First-principles data

Crystal	Symmetry	Theory	Calculated minimum direct band gap [eV]
AlB5P6	Cm	HSE06@PBE	2.221